Calculated properties

* Lu3TlC (Pm-3m), Cl substituting for C, 1 in 8: HSE06 hybrid DFT D(E) averaged from about 0.4 eV below to about 0.4 eV above E$_F$ 0.250 states/eV per atom
* Cs$_2$HgF$_5$ (P4/mmm): HSE06 hybrid DFT D(E) averaged from about 0.4 eV below to about 0.4 eV above E$_F$ 0.348 states/eV per atom
* B2 TiCo: r²SCAN+rVV10 D(E) averaged from about 0.4 eV below to about 0.4 eV above E$_F$ 0.633 states/eV per atom, spin polarization near the Fermi level 64.75 %, largest local spin magnetic moment μ$_{spin}$ 1.375 μ_B
* Au$_6$AgSn$_8$ (R$\bar{3}$): SCAN D(E) averaged from about 0.4 eV below to about 0.4 eV above E$_F$ 0.379 states/eV per atom
* Ba8AuN2 (barium gold nitride) (C2/m), strontium-for-barium substitution (6-fold site), 6.25% Sr: r2SCAN meta-GGA D(E) averaged from about 0.4 eV below to about 0.4 eV above E$_F$ 0.832 states/eV per atom
* V$_3$Co (Pm$\bar{3}$n), Ge$_{Co}$ center, substitution level 1/8: r2SCAN meta-GGA D(E) averaged from about 0.4 eV below to about 0.4 eV above E$_F$ 0.971 states/eV per atom
* PdAu$_7$ (Fm$\bar{3}$m), V$_{Pd}^{0}$ center, 32-site supercell: r2SCAN meta-GGA D(E) averaged from about 0.4 eV below to about 0.4 eV above E$_F$ 0.282 states/eV per atom
* La$_2$FeIr$_3$P$_4$ (P$\bar{4}$m2), Ru$_{Fe}$ center, substitution level 1/4: vdW-DF3-opt2 D(E) averaged from about 0.4 eV below to about 0.4 eV above E$_F$ 0.508 states/eV per atom
* TiMoNi4Si9 (Cm), Cu substituting for Ni (site 4 of 4), 1 in 12: DFT (PBEsol) D(E) averaged from about 0.4 eV below to about 0.4 eV above E$_F$ 0.419 states/eV per atom
* Ta$_3$Nb$_2$Se$_4$ (Cm): DFT (PBEsol) D(E) averaged from about 0.4 eV below to about 0.4 eV above E$_F$ 0.516 states/eV per atom, ΔH$_{mix}$ relative to Nb$_5$Se$_4$ (I4/m) and Ta$_5$Se$_4$ (I4/m) 12.14 meV atom⁻¹
* orthorhombic gersdorffite (NiAsS): MS1 D(E) averaged from about 0.4 eV below to about 0.4 eV above E$_F$ 0.533 states/eV per atom
* Ta2Sn3Se10 (P-1), neutral Se vacancy (site 2 of 5), 30-atom cell: r2SCAN meta-GGA (remark: doubtful: the average over energy may be far from the value at the Fermi level itself, and can even change the other way) D(E) averaged from about 0.4 eV below to about 0.4 eV above E$_F$ 0.204 states/eV per atom
* Ta$_3$W$_4$N$_7$ (P$\bar{6}$m2): DFT (PBEsol) D(E) averaged from about 0.4 eV below to about 0.4 eV above E$_F$ 0.407 states/eV per atom
* Y$_2$Pt$_2$GaSn$_2$ (P1): DFT (PBEsol) D(E) averaged from about 0.4 eV below to about 0.4 eV above E$_F$ 0.439 states/eV per atom, ΔH$_{mix}$ relative to Y$_2$Pt$_2$Ga$_3$ (C2/m) and Y$_2$Pt$_2$Sn$_3$ (C2/m) -11.65 meV atom⁻¹
* Ca$_2$NiSn$_2$ (C2/m), Ni$_{Sn}^{0}$ center (9-fold site), 30-site supercell: MS0 D(E) averaged from about 0.4 eV below to about 0.4 eV above E$_F$ 0.540 states/eV per atom
* Au$_5$Ag$_4$Zn$_4$ (P$\bar{1}$), Au$_{i}^{0}$ center, 26-site supercell: DFT-LDA (remark: doubtful: the cell, or its vacuum, may be too small for this result) D(E) averaged from about 0.4 eV below to about 0.4 eV above E$_F$ 0.254 states/eV per atom
* tetra-auricupride (AuCu), Mo$_{Au}$ center, substitution level 1/16: BEEF-vdW D(E) averaged from about 0.4 eV below to about 0.4 eV above E$_F$ 0.377 states/eV per atom
* Sc$_8$P$_3$Te$_3$S (R$\bar{3}$m), Te$_{Sc}^{0}$ center (5-fold site), 30-site supercell: rev-vdW-DF2 D(E) averaged from about 0.4 eV below to about 0.4 eV above E$_F$ 0.455 states/eV per atom
* Co2AgS4 (I41/amd), P substituting for S, 1 in 16: DFT (PBEsol) D(E) averaged from about 0.4 eV below to about 0.4 eV above E$_F$ 0.508 states/eV per atom
* V2W3N5 (Cm), Cr substituting for W (site 2 of 3), 1 in 9: DFT (PBEsol) D(E) averaged from about 0.4 eV below to about 0.4 eV above E$_F$ 0.488 states/eV per atom, spin polarization near the Fermi level 4.15 %, net spin magnetisation per cell 1.79 μ_B, largest local spin magnetic moment μ$_{spin}$ 1.408 μ_B
* NiAgCu$_2$ (P4/mmm): r²SCAN+rVV10 D(E) averaged from about 0.4 eV below to about 0.4 eV above E$_F$ 0.647 states/eV per atom
* AuCu3-type PuAl$_3$: DFT (PBEsol) (remark: not the ground state) D(E) averaged from about 0.4 eV below to about 0.4 eV above E$_F$ 1.626 states/eV per atom, spin polarization near the Fermi level 68.56 %, largest local spin magnetic moment μ$_{spin}$ 4.756 μ_B
* Ga4N2PAs (Cm), neutral N-on-P antisite, 32-atom cell: r²SCAN+SOC D(E) averaged from about 0.4 eV below to about 0.4 eV above E$_F$ 0.072 states/eV per atom
* Au3In (Pm-3m), neutral N interstitial, 32-atom cell: DFT (PBEsol) D(E) averaged from about 0.4 eV below to about 0.4 eV above E$_F$ 0.340 states/eV per atom